Calculated properties

* In2GeSTe2 [P3m1]: SOGGA11 (remark: doubtful: it relaxed to a cell whose proportions differ from the given one's by over 8%) density of states within about 0.2 eV of the Fermi level 0.398 states/eV per atom
* Sc3Br2ClI6 [#8]: rVV10 bulk modulus 10 GPa
* Be2Zn3CdTe6 [P1]: DFT (PBEsol) bulk modulus 51 GPa
* TiZrW2N4 [#38]: DFT (PBEsol) elastic Debye temperature 676.1 K
* Sc2Ru3In [#65]: DFT (PBEsol) longitudinal speed of sound in a polycrystal 5.446 km/s, transverse speed of sound in a polycrystal 2.827 km/s, elastic Debye temperature 374.2 K
* Ge7Sn [Cm]: DFT (PBEsol) lowest optical phonon at the zone centre (negative if imaginary) 48.01 cm⁻¹
* Sc2HfCu [#123], +1% uniaxial strain along [001], other dimensions held: BEEF-vdW (remark: without LO-TO splitting) highest zone-center phonon frequency 176 cm-1
* BaMgAlSn2 [#119], +0.75% shear strain between [001] and [100]: DFT (PBEsol) (remark: without LO-TO splitting) highest zone-center phonon frequency 238 cm-1
* GaAlBNAs2 [Cm]: DFT (PBEsol) density of states within about 0.4 eV of the Fermi level 0.081 states/eV per atom
* Zr2TiHfO8 [#21], on the lattice of Zr2TiGeO8: G0W0+BSE binding energy of the lowest direct exciton 0.580 eV, energy of the lowest bright exciton 4.563 eV, refractive index at 589 nm with excitons 2.168
* K2InCoO4 [#8]: DFT (PBEsol) net magnetic moment 0.00 μB/atom
* TaNb3AsSb3 [Pmm2]: DFT (PBEsol) bulk modulus 149 GPa